First-principles data

[r2SCAN+rVV10 with HSE06 band edges] 2H-tungsten(IV) sulfide (P6_3/mmc), Al_i defect, dopant-favourable growth limit, μ_Al − μ_Al(elemental) = -1.09 eV (remark: a lower state may be missing; not checked against measurements): defect formation energy ΔH_D,q (q = +3, E_F = E_V) = 1.94 eV, defect formation energy ΔH_D,q (q = +2, E_F = E_V) = 1.98 eV, defect formation energy ΔH_D,q (q = +1, E_F = E_V) = 2.39 eV, defect formation enthalpy with the Fermi energy at midgap = 3.18 eV
[r2SCAN with HSE06 band edges] alpha-quartz germanium(IV) oxide, Hf_Ge defect, at the chemical-potential limit giving the lowest formation energy, Δμ(Hf) = -6.41 eV, Δμ(Ge) = 0 eV (elemental references) (remark: not converged with the cell's size; not checked against measurements): defect formation energy ΔH_D,q (q = +3, E_F = E_V) = -0.61 eV
[r2SCAN with HSE06 band edges] anatase titanium(IV) oxide, N_O defect, at the chemical-potential limit giving the lowest formation energy, Δμ(N) = -1.03 eV, Δμ(O) = -3.57 eV (elemental references) (remark: an unsure finite-size correction; not checked against measurements): defect formation energy ΔH_D,q (q = +5, E_F = E_V) = -6.99 eV
[HSE06] B-Nb2O5 (C2/c), interstitial Ru, with the pure elements as reservoirs (remark: a lower state may be missing; an unsure finite-size correction; a hybrid suits this metal reservoir poorly; not checked against measurements): defect formation energy ΔH_D,q (q = +6, E_F = E_V) = -11.09 eV
[r2SCAN with HSE06 band edges] 3C-carborundum (F-43m), B_Si defect, at the chemical-potential limit giving the lowest formation energy, Δμ(B) = -0.16 eV, Δμ(Si) = -0.59 eV (elemental references) (remark: not checked against measurements): defect formation energy ΔH_D,q (q = -1, E_F = E_V) = 3.03 eV, defect formation enthalpy with the Fermi energy at midgap = 1.92 eV
[r2SCAN with HSE06 band edges + a polaron self-interaction correction] polar orthorhombic zirconium(IV) oxide, Sr_Zr defect, at the chemical-potential limit giving the lowest formation energy, Δμ(Sr) = -5.67 eV, Δμ(Zr) = -8.99 eV (elemental references) (remark: not checked against measurements): defect formation energy ΔH_D,q (q = -1, E_F = E_V) = 5.14 eV
[r2SCAN with HSE06 band edges] ordered In0.125Al0.875N (Cm), C_Al defect, ordered alloy, 4b site with 4 N nearest neighbors at an average distance of 1.89 Å, Δμ_C = 0 eV and Δμ_Al = -3.06 eV relative to the elemental phases (remark: not checked against measurements): defect formation energy ΔH_D,q (q = +1, E_F = E_V) = 1.10 eV, defect formation energy ΔH_D,q (q = 0, E_F = E_V) = 4.40 eV, defect formation energy ΔH_D,q (q = -1, E_F = E_V) = 8.34 eV, defect formation energy ΔH_D,q (q = -2, E_F = E_V) = 13.23 eV, defect formation enthalpy with the Fermi energy at midgap = 3.37 eV
[r2SCAN+rVV10 with HSE06 band edges] rhombohedral germanium(II) telluride, Ru_Ge defect, at the chemical-potential limit giving the lowest formation energy, Δμ(Ru) = -1.07 eV, Δμ(Ge) = 0 eV (elemental references) (remark: the defect may not keep this charge in a larger cell; not checked against measurements): defect formation energy ΔH_D,q (q = +3, E_F = E_V) = 2.92 eV, defect formation energy ΔH_D,q (q = +2, E_F = E_V) = 2.44 eV, defect formation energy ΔH_D,q (q = +1, E_F = E_V) = 2.15 eV
[r2SCAN with HSE06 band edges] m-hafnium(IV) oxide, Co_Hf defect, at the chemical-potential limit giving the lowest formation energy, Δμ(Co) = -1.77 eV, Δμ(Hf) = -9.21 eV (elemental references) (remark: not checked against measurements): defect formation energy ΔH_D,q (q = +1, E_F = E_V) = 2.06 eV, defect formation energy ΔH_D,q (q = 0, E_F = E_V) = 2.84 eV, defect formation energy ΔH_D,q (q = -1, E_F = E_V) = 4.13 eV, defect formation energy ΔH_D,q (q = -2, E_F = E_V) = 6.51 eV, defect formation energy ΔH_D,q (q = -3, E_F = E_V) = 11.87 eV, defect formation enthalpy with the Fermi energy at midgap = 0.82 eV
[r2SCAN with HSE06 band edges] α-calcium difluoride, P_Ca defect, at the chemical-potential limit giving the lowest formation energy, Δμ(P) = 0 eV, Δμ(Ca) = -5.93 eV (elemental references) (remark: an unsure finite-size correction; not checked against measurements): defect formation energy ΔH_D,q (q = +3, E_F = E_V) = -9.45 eV, defect formation energy ΔH_D,q (q = -3, E_F = E_V) = 24.70 eV, defect formation energy ΔH_D,q (q = -4, E_F = E_V) = 32.42 eV
[r2SCAN with HSE06 band edges] β-Si3N4 (P63/m), Zr on Si's site, in the growth that favours it most, with chemical potentials relative to the elements of -2.88 eV for Zr and -1.6 eV for Si (remark: an unsure finite-size correction; not checked against measurements): defect formation energy ΔH_D,q (q = -3, E_F = E_V) = 18.07 eV, defect formation energy ΔH_D,q (q = -4, E_F = E_V) = 23.11 eV
[r2SCAN with HSE06 band edges + a polaron self-interaction correction] ordered Hf0.5Zr0.5O2 (Cmmm), Zn_Zr defect, at the chemical-potential limit giving the lowest formation energy, Δμ(Zn) = -2.18 eV, Δμ(Zr) = -9.04 eV (elemental references) (remark: the host itself is unstable; the chemical potentials are unsure; not checked against measurements): defect formation energy ΔH_D,q (q = -1, E_F = E_V) = 4.65 eV
[r2SCAN with HSE06 band edges] diamond-cubic germanium (Fd-3m), C_i defect, dopant-favourable growth limit, μ_C − μ_C(elemental) = 0 eV (remark: an unsure finite-size correction; a lower state may be missing; not checked against measurements): defect formation energy ΔH_D,q (q = +1, E_F = E_V) = 4.44 eV, defect formation energy ΔH_D,q (q = 0, E_F = E_V) = 4.79 eV, defect formation energy ΔH_D,q (q = -1, E_F = E_V) = 5.23 eV, defect formation energy ΔH_D,q (q = -2, E_F = E_V) = 6.46 eV, defect formation enthalpy with the Fermi energy at midgap = 4.79 eV
[r2SCAN with HSE06 band edges] CuAu-I Ga0.5Al0.5As, P_i defect, ordered phase of the alloy, optimal growth conditions for incorporation, P chemical potential -0.24 eV relative to its elemental reference (remark: a lower state may be missing; not checked against measurements): defect formation energy ΔH_D,q (q = +1, E_F = E_V) = 2.61 eV, defect formation energy ΔH_D,q (q = 0, E_F = E_V) = 3.39 eV, defect formation energy ΔH_D,q (q = -1, E_F = E_V) = 4.21 eV, defect formation enthalpy with the Fermi energy at midgap = 3.29 eV
[r2SCAN with HSE06 band edges + a hydrogenic model with r2SCAN's band mass] zinc-blende cadmium monosulfide, B_Cd defect, at the chemical-potential limit giving the lowest formation energy, Δμ(B) = -0.24 eV, Δμ(Cd) = -0.9 eV (elemental references) (remark: not checked against measurements): defect formation energy ΔH_D,q (q = 0, E_F = E_V) = 2.08 eV
[r2SCAN with HSE06 band edges] IGZO (R3m), Be_Zn defect, at the chemical-potential limit giving the lowest formation energy, Δμ(Be) = -4.85 eV, Δμ(Zn) = -2.18 eV (elemental references) (remark: not checked against measurements): defect formation energy ΔH_D,q (q = +2, E_F = E_V) = 0.29 eV, defect formation energy ΔH_D,q (q = 0, E_F = E_V) = 0.92 eV, defect formation enthalpy with the Fermi energy at midgap = 0.92 eV
[r2SCAN with HSE06 band edges] Si2ON2 (Cmc21), Mg on Si's site, in the growth that favours it most, with chemical potentials relative to the elements of -2.26 eV for Mg and -1.6 eV for Si (remark: an unsure finite-size correction; not checked against measurements): defect formation energy ΔH_D,q (q = +4, E_F = E_V) = 5.08 eV, defect formation energy ΔH_D,q (q = -2, E_F = E_V) = 9.78 eV, defect formation enthalpy with the Fermi energy at midgap = 3.16 eV
[r2SCAN with HSE06 band edges + a polaron self-interaction correction] beta-Ga2O3 (C2/m), Ta on Ga's site, on the 4i site with 6 O neighbours at a mean 2.00 Å, in the growth that favours it most, with chemical potentials relative to the elements of -2.49 eV for Ta and -0.17 eV for Ga (remark: a lower state may be missing; not checked against measurements): defect formation energy ΔH_D,q (q = +1, E_F = E_V) = -2.34 eV
[r2SCAN with HSE06 band edges] C (Fd-3m), interstitial Ni, in the growth that favours it most, with chemical potentials relative to the elements of 0 eV for Ni (remark: a lower state may be missing; an unsure finite-size correction; not checked against measurements): defect formation energy ΔH_D,q (q = +2, E_F = E_V) = 13.73 eV
[r2SCAN with HSE06 band edges] tetragonal lead(II) titanate (P4mm), P_O defect, Wyckoff 1b site with 1 Ti neighbours, mean distance 1.76 Å, under the most favourable growth conditions, Δμ_P = -2.64 eV and Δμ_O = -2.69 eV relative to the elemental phases (remark: an unsure finite-size correction; a lower state may be missing; not checked against measurements): defect formation energy ΔH_D,q (q = +7, E_F = E_V) = -5.55 eV, defect formation enthalpy with the Fermi energy at midgap = 5.15 eV
[r2SCAN with HSE06 band edges] ordered PbZr0.5Ti0.5O3 (R3m), C_O defect, at the 9b position, nearest neighbors 1 Zr, 1 Ti and 1 Pb, mean distance 2.19 Å, under the growth conditions that minimize its formation energy, μ_C = -0.09 eV and μ_O = -2.49 eV referenced to the elements (remark: not checked against measurements): defect formation energy ΔH_D,q (q = -1, E_F = E_V) = 7.39 eV, defect formation energy ΔH_D,q (q = -2, E_F = E_V) = 9.12 eV
[r2SCAN with HSE06 band edges] zinc-blende aluminum monophosphide (F-43m), C_i defect, dopant-favourable growth limit, μ_C − μ_C(elemental) = 0 eV (remark: a lower state may be missing; not checked against measurements): defect formation energy ΔH_D,q (q = +2, E_F = E_V) = 3.19 eV, defect formation energy ΔH_D,q (q = +1, E_F = E_V) = 3.42 eV, defect formation energy ΔH_D,q (q = 0, E_F = E_V) = 4.32 eV, defect formation energy ΔH_D,q (q = -1, E_F = E_V) = 6.25 eV, defect formation energy ΔH_D,q (q = -2, E_F = E_V) = 8.49 eV, defect formation enthalpy with the Fermi energy at midgap = 4.32 eV
[r2SCAN+rVV10 with HSE06 band edges] alpha-diarsenic tritelluride (C2/m), Sb_As defect, Wyckoff position 4i, 3-fold coordinated by Te at 2.67 Å on average, chemical potentials chosen to minimize the formation energy, μ_Sb = -0.31 eV and μ_As = 0 eV referenced to the elements (remark: not checked against measurements): defect formation energy ΔH_D,q (q = 0, E_F = E_V) = 0.00 eV, defect formation energy ΔH_D,q (q = -2, E_F = E_V) = 1.88 eV, defect formation enthalpy with the Fermi energy at midgap = 0.00 eV
[r2SCAN with HSE06 band edges] wurtzite gallium mononitride, F_i defect, dopant-favourable growth limit, μ_F − μ_F(elemental) = -3.79 eV (remark: a lower state may be missing; not checked against measurements): defect formation energy ΔH_D,q (q = +1, E_F = E_V) = 4.34 eV, defect formation energy ΔH_D,q (q = -1, E_F = E_V) = 5.63 eV, defect formation enthalpy with the Fermi energy at midgap = 4.02 eV